Relaxed structures from a DFT study of these cases:
- an N dangling bond (backed by two Si) with O in place of the N near the interface of Si3N4 on the polar faces of GaN
- an N dangling bond (backed by two Si) near the interface of Si3N4 on the polar faces of GaN

They can include metastable forms and reference structures, such as a clean host or a free molecule. Learned potentials proposed many of the starting structures, and made any amorphous part.

A periodic cell (Ga75H20N145OSi50), relaxed in HSE06:
291
Lattice="11.4786 0 0 -0.4415 11.4701 0 -0.2932 -0.2245 23.9293" pbc="T T T"
H 7.245 10.294 0.024
N 10.162 1.228 0.445
N 0.029 6.627 0.54
N 9.184 4.402 0.684
N 6.994 1.961 0.816
N 3.84 2.71 0.838
N 0.763 3.563 0.835
N 6.132 4.977 0.763
N 2.166 8.854 0.839
N 10.538 9.632 0.792
N 4.305 11.084 0.777
N 1.686 0.428 0.86
N 3.056 5.773 0.885
N 8.306 7.354 0.93
N 5.265 8.075 0.902
N 7.418 10.398 1.011
Ga 8.74 2.495 1.254
Ga 9.231 10.968 1.321
Ga 0.403 1.677 1.361
Ga 5.692 3.169 1.411
Ga 10.951 4.871 1.415
Ga 4.753 6.257 1.419
Ga 1.78 7.026 1.369
Ga 10.134 7.837 1.354
Ga 0.84 10.179 1.397
Ga 6.53 0.266 1.452
Ga 3.376 0.898 1.455
Ga 2.583 4.079 1.468
Ga 7.846 5.558 1.458
Ga 3.917 9.334 1.497
Ga 7 8.611 1.565
N 0.354 1.738 3.339
N 8.797 2.501 3.272
N 10.966 4.829 3.337
N 10.105 7.842 3.316
N 9.219 10.934 3.301
N 6.532 0.19 3.405
N 3.475 0.943 3.406
N 5.653 3.257 3.371
N 2.569 3.996 3.41
N 7.874 5.545 3.379
N 4.816 6.312 3.389
N 1.69 7.086 3.355
N 3.909 9.36 3.416
N 0.813 10.118 3.369
N 7.002 8.608 3.468
Ga 1.682 0.447 3.987
Ga 10.091 1.232 3.994
Ga 7.012 1.991 3.959
Ga 3.901 2.729 4.03
Ga 0.801 3.505 3.999
Ga 9.21 4.263 3.983
Ga 6.102 5.025 4.023
Ga 3.023 5.801 3.981
Ga -0.053 6.597 4.018
Ga 8.35 7.329 4.02
Ga 2.121 8.857 4.026
Ga 10.529 9.643 3.981
Ga 7.455 10.423 4.012
Ga 5.228 8.079 4.062
Ga 4.343 11.153 4.06
N 7.006 1.981 5.932
N 9.213 4.269 5.934
N 3.02 5.8 5.947
N 10.526 9.642 5.94
N 1.687 0.452 5.961
N 10.091 1.217 5.957
N 3.9 2.736 5.98
N 0.807 3.505 5.954
N 6.113 5.027 5.964
N -0.068 6.577 5.964
N 8.341 7.338 5.961
N 5.225 8.09 5.995
N 2.128 8.87 5.974
N 7.453 10.408 5.964
N 4.341 11.153 6.003
Ga 6.558 0.203 6.602
Ga 3.444 0.959 6.626
Ga 0.378 1.725 6.623
Ga 8.761 2.486 6.587
Ga 5.671 3.237 6.594
Ga 2.576 4.018 6.599
Ga 10.977 4.783 6.591
Ga 7.882 5.546 6.566
Ga 4.781 6.293 6.602
Ga 1.711 7.079 6.595
Ga 10.101 7.872 6.603
Ga 7.002 8.619 6.581
Ga 3.893 9.365 6.616
Ga 0.807 10.146 6.623
Ga 9.214 10.906 6.615
N 8.757 2.489 8.54
N 5.664 3.23 8.546
N 10.989 4.785 8.541
N 7.876 5.558 8.503
N 4.785 6.281 8.549
N 1.716 7.081 8.537
N 6.995 8.62 8.525
N 6.546 0.187 8.564
N 3.443 0.959 8.582
N 0.387 1.721 8.592
N 2.577 4.012 8.556
N 10.106 7.897 8.553
N 3.891 9.35 8.556
N 0.814 10.142 8.595
N 9.213 10.903 8.576
Ga 9.202 4.293 9.126
Ga -0.056 6.594 9.138
Ga 8.332 7.347 9.123
Ga 5.232 8.074 9.144
Ga 10.089 1.222 9.201
Ga 6.99 1.972 9.189
Ga 3.893 2.744 9.219
Ga 0.832 3.506 9.236
Ga 6.125 5.01 9.159
Ga 3.01 5.792 9.202
Ga 2.131 8.853 9.223
Ga 7.441 10.391 9.193
Ga 4.316 11.134 9.181
Ga 1.701 0.438 9.29
Ga 10.544 9.671 9.286
N 9.195 4.331 11.05
N 8.342 7.367 11.039
N 10.067 1.237 11.141
N 6.138 4.974 11.112
N 3.002 5.792 11.149
N -0.061 6.627 11.058
N 5.244 8.034 11.082
N 4.278 11.082 11.119
N 6.987 1.954 11.156
N 3.889 2.751 11.177
N 0.826 3.525 11.22
N 2.143 8.825 11.181
N 7.428 10.385 11.165
N 1.71 0.423 11.268
N 10.551 9.73 11.322
Ga 10.961 4.856 11.635
Ga 6.475 0.149 11.72
Ga 8.771 2.553 11.692
Ga 7.87 5.611 11.714
Ga 4.793 6.238 11.709
Ga 10.09 7.884 11.734
Ga 6.997 8.574 11.708
Ga 3.929 9.27 11.749
Ga 5.66 3.207 11.775
Ga 1.673 7.044 11.817
Ga 3.483 0.953 11.866
Ga 0.353 1.718 11.89
Ga 2.589 4.041 11.923
Ga 9.13 10.996 11.861
Ga 0.927 10.101 12.005
H 3.741 1.099 13.447
H 0.244 1.627 13.431
N 8.931 2.94 13.543
N 6.118 0.009 13.557
N 10.818 5.157 13.582
N 8.091 5.751 13.63
N 4.994 6.072 13.609
N 9.998 7.776 13.63
N 6.979 8.245 13.595
N 1.401 7.12 13.742
N 4.058 8.66 13.744
N 2.898 4.263 13.815
N 9.034 -0.006 13.944
N 5.554 3.117 13.882
H -0.003 4.467 13.945
N 1.57 9.806 13.96
H 6.517 3.392 14.103
Si 9.164 4.551 14.065
H 4.27 9.591 14.128
Si 8.4 7.39 14.152
Si 5.489 7.58 14.196
Si -0.211 6.807 14.267
Si 4.515 4.625 14.368
Si 2.382 8.329 14.483
H 9.333 10.969 14.489
Si 5.62 1.332 14.589
Si 6.971 11.18 14.628
Si 8.857 1.713 14.708
O 0.557 3.471 15.241
N 7.277 1.372 15.293
Si 2.14 3.901 15.291
Si 0.905 10.596 15.251
N 1.529 0.805 15.507
N 9.247 4.327 15.732
N 10.68 10.644 15.669
N 4.663 0.472 15.905
N 10.143 1.855 15.884
N 3.328 2.744 15.866
N 5.691 7.637 15.906
N 8.468 7.842 15.856
N 6.591 10.167 15.926
N -0.388 6.77 16.016
N 4.695 4.817 16.094
Si 10.643 3.466 16.169
N 2.805 8.037 16.174
Si -0.084 0.8 16.265
Si 3.021 1.172 16.284
H 9.087 5.118 16.34
N 1.955 5.26 16.412
Si 7.037 8.578 16.434
Si 9.808 7.572 16.896
Si 4.378 7.925 16.902
N 1.291 10.026 16.893
Si 5.275 10.863 16.916
Si 4.516 3.333 16.99
H 6.404 2.05 17.068
Si 3.447 5.391 17.212
Si 0.497 5.746 17.163
Si -0.363 10.195 17.292
N 4.246 9.576 17.519
N 11.08 4.199 17.622
Si 2.512 9.16 17.596
N 5.674 2.346 17.719
H 6.816 6.042 17.84
N 2.593 1.347 17.932
N 10.304 8.908 17.929
N -0.147 0.312 17.991
N 9.406 6.421 18.09
N 4.069 6.695 18.105
N 7.083 8.763 18.149
N 6.843 0.116 18.173
N 3.494 4.001 18.215
H 2.066 0.6 18.354
N 0.604 6.745 18.591
H 8.733 2.14 18.697
Si 7.934 5.985 18.797
Si 2.676 2.721 18.947
Si 7.368 10.356 18.874
N 9.653 2.203 19.121
Si 10.066 3.882 19.054
Si 5.897 1.271 19.153
N 8.36 4.421 19.342
N 2.114 8.841 19.331
Si 10.369 0.678 19.413
Si 10.57 6.507 19.378
N 8.98 10.667 19.491
Si 10.11 9.292 19.63
Si 6.505 8.12 19.715
Si 4.279 6.273 19.826
Si 1.605 7.262 19.939
N 4.98 -0.076 19.954
N 1.306 3.025 19.974
N 3.824 2.281 20.121
N 10.935 4.973 20.078
N 5.429 4.898 20.18
N 7.501 6.854 20.245
N 2.567 5.858 20.273
N 9.896 7.77 20.315
N 4.899 7.92 20.27
N 6.643 9.748 20.314
N 6.401 2.475 20.361
Si 7.113 4.041 20.439
N 2.142 0.314 20.506
Si 1.129 4.654 20.615
N -0.024 9.885 20.577
Si 1.722 10.058 20.572
Si 3.776 0.721 20.804
Si 4.9 3.357 20.758
Si 4.785 9.733 20.8
N 10.993 0.928 21.136
Si 1.133 1.594 21.056
H -0.382 10.696 21.095
N 0.695 7.357 21.549
Si 8.693 7.367 21.467
H 0.148 8.216 21.497
N 3.143 9.882 21.666
Si 7.265 10.086 21.913
N 8.373 0.272 22.151
N 7.365 4.296 22.175
N 0.775 4.824 22.323
N 8.199 8.735 22.32
N 4.52 3.624 22.415
N 9.546 6.02 22.36
N 5.533 10.142 22.398
H 7.571 0.814 22.486
N 4.076 0.93 22.477
Si 9.81 1.25 22.505
N 1.677 2.295 22.54
N 10.124 3.025 22.524
H 5.489 6.109 22.564
Si -0.168 6.229 22.644
Si 8.971 4.389 22.838
Si 5.787 4.713 22.941
Si 3.429 2.398 23.047
Si 0.38 3.346 23.043
Si 4.056 10.82 22.957
H 1.928 8.632 23.749
H 10.176 9.392 23.703
H 5.012 7.904 23.814
H 7.962 7.288 23.85

A periodic cell (Ga75H20N145OSi50, charge +1, net moment 1 μB), relaxed in HSE06:
291
Lattice="11.4786 0 0 -0.4415 11.4701 0 -0.2932 -0.2245 23.9293" pbc="T T T"
H 7.229 10.311 0.015
N 10.156 1.23 0.441
N 0.021 6.627 0.538
N 9.183 4.4 0.679
N 1.682 0.434 0.85
N 6.989 1.964 0.807
N 3.836 2.713 0.827
N 0.756 3.562 0.83
N 6.13 4.978 0.752
N 2.164 8.861 0.823
N 10.532 9.634 0.782
N 4.303 11.085 0.771
N 8.293 7.355 0.917
N 5.26 8.082 0.88
N 3.04 5.775 1.039
N 7.41 10.405 1.002
Ga 8.735 2.492 1.252
Ga 10.113 7.846 1.349
Ga 9.223 10.971 1.315
Ga 3.375 0.886 1.448
Ga 0.386 1.666 1.359
Ga 5.693 3.166 1.409
Ga 10.938 4.867 1.417
Ga 4.846 6.281 1.43
Ga 1.692 7.097 1.4
Ga 0.826 10.192 1.39
Ga 6.526 0.271 1.451
Ga 2.542 3.973 1.495
Ga 7.856 5.557 1.454
Ga 3.914 9.346 1.492
Ga 7.003 8.624 1.557
N 0.35 1.739 3.333
N 8.792 2.501 3.266
N 10.961 4.828 3.334
N 1.691 7.079 3.345
N 10.1 7.842 3.307
N 9.214 10.933 3.293
N 6.527 0.191 3.4
N 3.47 0.945 3.397
N 5.647 3.257 3.364
N 2.564 4.004 3.406
N 7.866 5.546 3.371
N 4.796 6.308 3.367
N 3.903 9.359 3.406
N 0.809 10.116 3.358
N 6.994 8.607 3.457
Ga 1.677 0.447 3.99
Ga 10.084 1.231 3.995
Ga 7.01 1.99 3.962
Ga 3.905 2.721 4.038
Ga 0.784 3.502 4.01
Ga 9.201 4.26 3.985
Ga 6.102 5.018 4.025
Ga 3.016 5.8 4.014
Ga -0.071 6.593 4.024
Ga 8.344 7.331 4.021
Ga 2.119 8.869 4.031
Ga 10.523 9.644 3.981
Ga 7.451 10.425 4.012
Ga 5.224 8.089 4.062
Ga 4.34 11.156 4.061
N 7.001 1.982 5.928
N 9.209 4.269 5.93
N 10.523 9.642 5.935
N 1.684 0.451 5.956
N 10.087 1.217 5.952
N 3.896 2.737 5.976
N 0.805 3.505 5.952
N 6.107 5.029 5.956
N 3.017 5.8 5.951
N -0.069 6.578 5.958
N 8.338 7.338 5.955
N 5.221 8.086 5.986
N 2.125 8.867 5.968
N 7.449 10.407 5.958
N 4.337 11.153 5.998
Ga 6.555 0.203 6.605
Ga 3.44 0.957 6.631
Ga 0.374 1.722 6.628
Ga 8.758 2.485 6.591
Ga 5.669 3.237 6.599
Ga 2.571 4.013 6.611
Ga 10.973 4.783 6.596
Ga 7.879 5.548 6.569
Ga 4.782 6.294 6.613
Ga 1.705 7.081 6.606
Ga 10.097 7.874 6.607
Ga 7 8.619 6.584
Ga 3.89 9.365 6.62
Ga 0.802 10.147 6.628
Ga 9.21 10.906 6.618
N 8.755 2.488 8.538
N 5.662 3.23 8.544
N 10.987 4.785 8.539
N 7.874 5.558 8.5
N 1.714 7.081 8.538
N 6.992 8.619 8.522
N 6.544 0.186 8.561
N 3.441 0.959 8.58
N 0.385 1.72 8.59
N 2.575 4.012 8.557
N 4.784 6.281 8.55
N 10.105 7.896 8.55
N 3.889 9.348 8.553
N 0.813 10.141 8.592
N 9.211 10.902 8.573
Ga 9.2 4.292 9.129
Ga -0.059 6.594 9.143
Ga 8.33 7.346 9.127
Ga 10.087 1.221 9.204
Ga 6.989 1.971 9.192
Ga 3.892 2.742 9.225
Ga 0.829 3.505 9.242
Ga 6.124 5.008 9.166
Ga 3.009 5.791 9.209
Ga 5.231 8.074 9.15
Ga 2.13 8.853 9.228
Ga 7.44 10.39 9.196
Ga 4.315 11.134 9.185
Ga 1.699 0.437 9.294
Ga 10.542 9.671 9.291
N 8.343 7.366 11.039
N 10.067 1.236 11.141
N 9.196 4.33 11.05
N 6.139 4.973 11.114
N -0.061 6.626 11.06
N 5.244 8.034 11.083
N 4.278 11.081 11.119
N 6.987 1.953 11.156
N 3.89 2.749 11.178
N 0.826 3.524 11.221
N 3.002 5.791 11.151
N 2.144 8.824 11.181
N 7.428 10.384 11.164
N 1.709 0.422 11.267
N 10.551 9.729 11.321
Ga 10.961 4.855 11.64
Ga 6.475 0.149 11.721
Ga 8.772 2.552 11.696
Ga 7.87 5.61 11.718
Ga 4.793 6.237 11.713
Ga 10.09 7.884 11.737
Ga 6.998 8.574 11.711
Ga 5.661 3.206 11.78
Ga 1.673 7.043 11.82
Ga 3.93 9.27 11.754
Ga 3.482 0.951 11.87
Ga 0.352 1.717 11.893
Ga 2.589 4.04 11.927
Ga 9.129 10.995 11.865
Ga 0.928 10.099 12.008
H 3.739 1.097 13.449
H 0.245 1.628 13.434
N 8.933 2.939 13.545
N 6.12 0.008 13.558
N 10.821 5.155 13.585
N 8.094 5.75 13.632
N 4.997 6.07 13.611
N 10.002 7.775 13.632
N 6.982 8.244 13.597
N 1.405 7.118 13.744
N 4.061 8.659 13.745
N 2.901 4.261 13.818
N 9.038 -0.007 13.943
N 5.557 3.115 13.883
H 0 4.465 13.948
N 1.573 9.805 13.959
H 6.521 3.392 14.103
Si 9.167 4.55 14.069
H 4.273 9.591 14.13
Si 8.404 7.388 14.153
Si 5.492 7.579 14.197
Si -0.207 6.806 14.268
Si 4.519 4.623 14.369
Si 2.385 8.328 14.483
H 9.336 10.966 14.488
Si 5.625 1.331 14.59
Si 6.974 11.178 14.628
Si 8.86 1.712 14.71
O 0.559 3.471 15.248
Si 0.909 10.597 15.249
N 7.28 1.37 15.295
Si 2.143 3.898 15.294
N 1.533 0.806 15.508
N 9.25 4.327 15.736
N 10.684 10.644 15.669
N 4.668 0.472 15.907
N 10.145 1.855 15.889
N 3.333 2.744 15.871
N 5.696 7.634 15.908
N 8.472 7.839 15.858
N 6.596 10.165 15.926
N -0.383 6.769 16.019
N 4.701 4.817 16.097
Si 10.646 3.465 16.174
N 2.809 8.037 16.175
Si -0.081 0.8 16.263
Si 3.026 1.171 16.285
H 9.088 5.118 16.342
N 1.961 5.258 16.416
Si 7.041 8.576 16.433
Si 9.813 7.571 16.895
Si 4.382 7.925 16.902
N 1.296 10.028 16.893
Si 5.28 10.861 16.914
Si 4.523 3.332 16.992
H 6.408 2.047 17.066
Si 3.453 5.39 17.212
Si 0.503 5.745 17.163
Si -0.359 10.194 17.289
N 4.252 9.575 17.522
N 11.084 4.199 17.629
Si 2.517 9.162 17.592
N 5.682 2.346 17.722
H 6.819 6.038 17.843
N 2.598 1.346 17.935
N 10.312 8.906 17.931
N -0.143 0.31 17.992
N 9.412 6.421 18.093
N 4.073 6.695 18.107
N 7.089 8.76 18.149
N 6.853 0.114 18.173
N 3.503 4.003 18.222
H 2.061 0.602 18.35
N 0.611 6.74 18.597
H 8.757 2.14 18.661
Si 7.94 5.984 18.797
Si 2.676 2.723 18.943
Si 7.375 10.353 18.872
Si 5.912 1.267 19.148
N 9.656 2.201 19.129
Si 10.076 3.881 19.061
N 8.368 4.422 19.348
N 2.119 8.843 19.332
Si 10.372 0.675 19.408
Si 10.575 6.507 19.378
N 8.985 10.663 19.495
Si 10.118 9.29 19.629
Si 6.509 8.119 19.711
Si 4.285 6.277 19.822
Si 1.613 7.265 19.935
N 4.987 -0.072 19.955
N 1.304 3.028 19.974
N 3.808 2.291 20.137
N 10.942 4.975 20.094
N 5.435 4.903 20.191
N 7.505 6.854 20.247
N 2.574 5.862 20.284
N 9.905 7.769 20.32
N 4.904 7.921 20.273
N 6.647 9.748 20.313
N 6.395 2.476 20.364
Si 7.114 4.038 20.431
N 2.146 0.313 20.508
Si 1.142 4.658 20.613
N -0.018 9.883 20.583
Si 1.725 10.058 20.57
Si 3.78 0.725 20.797
Si 4.896 3.362 20.752
Si 4.792 9.733 20.794
Si 1.135 1.594 21.048
N 10.996 0.929 21.136
H -0.378 10.693 21.101
Si 8.695 7.371 21.462
H 0.158 8.223 21.504
N 0.704 7.363 21.559
N 3.147 9.88 21.667
Si 7.27 10.084 21.908
N 8.376 0.272 22.148
N 7.369 4.292 22.174
N 0.803 4.835 22.343
N 8.203 8.733 22.326
N 4.509 3.638 22.417
N 9.548 6.019 22.362
N 5.539 10.138 22.4
H 7.572 0.815 22.477
N 4.083 0.93 22.475
Si 9.813 1.248 22.492
N 1.677 2.296 22.538
N 10.131 3.03 22.523
H 5.492 6.115 22.569
Si -0.171 6.233 22.628
Si 8.975 4.39 22.832
Si 5.797 4.712 22.921
Si 4.06 10.818 22.946
Si 3.428 2.392 23.029
Si 0.378 3.344 23.032
H 1.918 8.64 23.732
H 10.165 9.393 23.693
H 7.953 7.295 23.838
H 5.02 7.923 23.793
